ordered Na₀.₅Li₀.₅CoO₂ (R3̄m, No. 166), periodic 2/2 multilayer / r2SCAN / average volume per atom 8.6 Å3/atom
In₂ScN₃ (Imm2, No. 44) / TASK / harmonic mean of the directional hole effective masses 1.072 m₀
strontium arsenide (P3̄m1, No. 164) / PBEsol / K0 36 GPa
In₂GeTe (I4̄2d, No. 122), +0.8% biaxial strain parallel to (001) / HSE06 / calculated bandgap 0.39 eV
RhSi₂ (Fm3̄m, No. 225) / LDA / electronic density of states near the Fermi level (within about 0.4 eV) 0.322 states/eV per atom
ScSr₂SbO₆ (C2/m, No. 12) / PBEsol (remark: doubtful) / harmonic mean of the directional hole effective masses 1.941 m₀
CoCu₂Ru₂ (Immm, No. 71) / LDA / electronic density of states near the Fermi level (within about 0.2 eV) 1.288 states/eV per atom / spin polarisation in the vicinity of the Fermi level -11.19 % / largest atomic spin magnetic moment 0.810 μB
Zr3C2 (P-3m1) / PBEsol / ΔHf -0.80 eV atom⁻¹
CuInLa₂ (Fm3̄m, No. 225) / HSE06 / second-order elastic constant C44 23.32 GPa / VRH Poisson's ratio 0.323 / polycrystalline P-wave velocity 3.371 km/s / polycrystalline transverse sound velocity 1.724 km/s / Debye temperature from elastic constants 187.4 K
Cu3Au-type Mn₃Ge, uniaxial strain ε = +1.2% along [001] / LDA / magnetization M 1.74 μB/atom; vs experiment: unstrained Mn3Ge (D0_22, I4/mmm): saturation moment per atom = 0.23 μB (298 K, composition Mn3.4Ge)
Sr₃AsIBr₂ (P4/mmm, No. 123) / MS-B86bl / harmonic mean of the directional hole effective masses 0.471 m₀
MgK₂GeSe₄ (I4̄2m, No. 121), +3.6% biaxial strain parallel to (110) / PBEsol / εs 9.4